{"compound": "NiPdP", "space_group": "P-62m", "method": "r²SCAN", "electron-phonon resistivity at 300 K [μΩ·cm]": 42.0}
{"compound": "NaTbSe2", "space_group": "R-3m", "system": "holes", "method": "HSE06", "thermoelectric power at 600 K and a carrier density of 1e+18 cm⁻³ [μV K⁻¹]": 667, "thermoelectric power at 600 K and a carrier density of 1e+19 cm⁻³ [μV K⁻¹]": 470, "thermoelectric power at 600 K and a carrier density of 1e+20 cm⁻³ [μV K⁻¹]": 280, "thermoelectric power at 600 K and a carrier density of 1e+21 cm⁻³ [μV K⁻¹]": 121}
{"compound": "KFe2Se3", "space_group": "Cmcm", "method": "r²SCAN", "1D u_rms(K) at 298 K [Å]": 0.222, "1D u_rms(Fe) at 298 K [Å]": 0.131, "1D u_rms(Se) at 298 K [Å]": 0.157}
{"compound": "BaZnBe2(BO3)2F2", "space_group": "P-3", "system": "T = 300 K", "method": "r²SCAN", "median mean free path of heat-carrying phonons [nm]": 13, "median velocity of the phonons responsible for heat conduction [km s⁻¹]": 2.9, "median τ_ph (heat carriers) [ps]": 5.2}